DFT results

According to r2SCAN, a (1 0 2) slab of aragonite (calcium carbonate) has an IP of 5.89 eV.

According to r2SCAN, the (10-10) surface of MnSe [P63/mmc] has an IP of 5.37 eV.

At the r2SCAN level, a CsWReSiN6(1 0 0) slab [I4_1/a] shows an IP of 5.70 eV.

At the r²SCAN+rVV10 level, a MgAl2Te4(0001) slab [R-3m] shows an IP of 4.66 eV.

According to r2SCAN, a CaGeAs2(1 1 0) slab [I-42d] has an IP of 4.18 eV.

According to r2SCAN, the (0001) surface of Co4Rh2O9 [P-3c1] (no spin) has an IP of 5.17 eV.

According to r2SCAN, the (0001) surface of La6RhO12 [R-3] has an IP of 5.46 eV.

At the r2SCAN level, a GaSiPN4(0 1 1) slab [I2_12_12_1] shows an IP of 6.20 eV.

According to r2SCAN, a MgCdZnAs2(1 1 2) slab [I4_1/acd] has an IP of 4.32 eV.

According to r2SCAN, an YTa3O9(1 0 -2) slab [P2_1/m] has an IP of 7.15 eV.

At the r²SCAN+rVV10 level, a RuAsSe(1 0 0) slab [P2_1] shows an IP of 5.27 eV.

According to r2SCAN, a (0 0 1) slab of lithium disilicate (Li2Si2O5) [Pbcn] has an IP of 6.51 eV.

According to r2SCAN, a Ca3Mg6Sn2Si3(11-20) slab [P6_3/m] has an IP of 2.53 eV.

At the r2SCAN level, a Zn2GeSiAs4(0 1 0) slab [Pc] shows an IP of 5.24 eV.

According to r2SCAN, an olivine iron germanium sulfide(1 2 1) slab has an IP of 5.05 eV.

According to r2SCAN, a (0 1 0) slab of scandium borate (ScBO3) [C2/c] has an IP of 7.00 eV.